H-covered Si(001)-2×1, reaction Si(SiH3)4(g) + H* → Si(SiH3)3* + SiH4(g) (exchange with a surface group; the two bonds swap partners) at a surface Ge atom next to Si, 2.36 nm² cell by r²SCAN+rVV10 → ZPE shift of the initial-state adsorption energy (before reaction) 0.01 eV, ZPE(separated products) − ZPE(separated reactants) -0.03 eV
Si(100)-2×1 slab with the dangling bond of every dimer atom saturated by one H, reaction Si-H* + Al(iBu)3 → Si-Al(iBu)2* + isobutane (ligand exchange on a hydrogen-ended surface), 1.18 nm² supercell by r²SCAN+rVV10 → ZPE(adsorbed pre-reaction complex) − ZPE(separated reactants) -0.01 eV, ZPE contribution to ΔE_rxn (separated products relative to separated reactants) 0.11 eV
α-cristobalite SiO2(101) slab terminated by 4.9 single Si–OH groups per nm² of surface, etch step (*O)SnF3 + H2O(g) → *OH + SnF3(OH)(g) (H2O breaking the last Sn-O back bond; once the site has reacted with 2 HF; Sn in place of the reacting Si atom; the site also has a dative bond to *OH), 1.63 nm² surface cell by r²SCAN+rVV10 → zero-point energy term in the adsorption energy of the pre-reaction complex 0.13 eV
hydroxylated hexagonal La2O3(0001) (10.0 OH nm⁻²), reaction O-H* + TiCl4 → O-TiCl3* + HCl (first ligand exchange), 1.20 nm² surface cell by r²SCAN+rVV10 (remark: other bonds change too) → ZPE shift of the initial-state adsorption energy (before reaction) 0.02 eV
bare Ni(100), etch step NF3(g) → 2 F (each on 2 Ni) + NF (on 4 Ni) (NF3 breaking its N-F bond), 0.96 nm² cell by r²SCAN+rVV10 → zero-point energy change upon adsorption prior to reaction -0.02 eV, change in zero-point energy from the separated reactants to the product -0.04 eV
hydroxylated bixbyite In2O3(111), with 3.4 bridging OH per nm², reaction O-ZnCl* + H2O → O-Zn(OH)* + HCl (co-reactant's ligand exchange; following O-H* + ZnCl2 → O-ZnCl* + HCl; the grafted Zn is bonded to one O and one OH of the surface), 1.78 nm² cell by r²SCAN+rVV10 → ZPE shift of the initial-state adsorption energy (before reaction) 0.12 eV, ZPE(separated products) − ZPE(separated reactants) -0.09 eV
glassy AlOF, ligand transfer F* + AlH(CH3)2 → H* + AlF(CH3)2, which hands H to a top Al atom (originally bonded to 4 F and 2 O), 1.39 nm² surface cell by r²SCAN+rVV10 (remark: one site of one small amorphous model; the starting site has a lower form) → zero-point energy change upon adsorption prior to reaction 0.11 eV
amorphous InGaZnO4 surface with 6.9 OH nm⁻², etch step *Zn + *OH + HF(g) → *Zn-F + H2O(g) (HF turning OH into H2O, with its F going to Zn), 1.16 nm² surface cell by r²SCAN+rVV10 (remark: one patch of a glass that a learned potential made; the surface is metastable, as it has a lower form) → zero-point energy change upon adsorption prior to reaction 0.04 eV, ZPVE correction to ΔE_rxn (separated products relative to separated reactants) 0.01 eV